compound & space group & system & theory & result & expt. \\
\hline
Ta2Co2Ir3Rh & Fmmm & - & DFT (LDA) & DOS within ~0.2 eV of EF 0.591 states/eV per atom & - \\
Ca₄H₅F₃ & P4̄3m & - & DFT (LDA) & bulk modulus K 67 GPa & - \\
CuRuBaGe₂ & I4̄m2 & - & DFT (r2SCAN) & phonon-limited in-plane resistivity ρab at 300 K 27.58 micro-ohm cm; c-axis ρe-ph at 300 K 171.6 micro-ohm cm; EPC constant λ 0.362; electron mean free path λ (300 K) 5.389 nm & - \\
Ca₄AsSbO & I4mm & - & PBEsol+D3 & ΔEf -1.86 eV atom⁻¹ & - \\
SiGe & C2/m & - & DFT (r2SCAN) & mean Ge–neighbor distance (4 nearest neighbors) 2.421 angstrom & - \\
stannite-type copper cadmium tin sulphide & - & under 6 GPa pressure & hybrid DFT (HSE06) & lattice constant a 5.492 angstrom; unit-cell edge length c 10.59 angstrom; density 5.059 g/cm^3; average nearest-neighbour interatomic distance 2.314 angstrom; shortest Cd nearest-neighbour distance 2.486 angstrom; distance from cadmium to the furthest atom in its first coordination sphere 2.486 angstrom & Cu2CdSnS4 (I-42m) at ambient pressure: a = 5.586 Å (298 K); Cu2CdSnS4 (tetragonal, I-42m) at ambient pressure: density 4.77 g/cm³ (X-ray density) \\
MgRhPtAl & F-43m & - & HSEsol & calculated VBM–CBM gap 0.00 eV & - \\
GaRu₃Ti₂ & P4/mmm & - & MACE-MPA-0 (machine-learned potential) & bulk modulus K 221 GPa & - \\
GaHf₂N & R3̄m & - & BEEF-vdW & ρ0λ within the basal plane 15.69 10⁻¹⁶ Ω m²; product of resistivity and electron mean free path along the c direction 15.73 10⁻¹⁶ Ω m² & - \\
Ga₄BP₅ & R3m & - & MS1 & electron effective mass 0.27 m₀ & - \\
RbZnSbCl6 & P312 & - & DFT (PBEsol) & volume 30.7 Å^3/atom & - \\
ScTlF₆ & R3̄ & ε_[0001] = +1.2%, uniaxial & TM & strain-induced change in total energy 0.229 meV per atom; uniaxial stress (tension positive) 0.471 GPa & - \\